First-principles data

DFT-HSE06 predicts that tetragonal ZrHfSi₂O₈ (I4̄m2, no. 119) has a photon energy at which the absorption coefficient reaches 10 μm⁻¹ of 7.056 eV, a power reflection coefficient at 589 nm of 8.839 %, an index of refraction n for 589 nm light of 1.846, an optical constant k at λ = 589 nm of 0.000, an index of refraction n for 193 nm light of 2.180 and an optical constant k at λ = 193 nm of 0.000.
DFT-HSE06 predicts that Sc_Ti in monoclinic TiK₂Br₄I₂ (C2/m, no. 12) (1/4 substitution) has a computed largest gap near EF of 2.422 eV and a computed gap between the highest occupied and lowest unoccupied levels of 0.000 eV.